DFT results

* CsKAu2Cl8 (space group C2), +1.5% shear strain between [010] and [001]: PET-MAD-S 1.6+D3(BJ) (machine-learned potential) E$_{strain}$ 0.244 meV/atom, shearing stress (τ) 0.175 GPa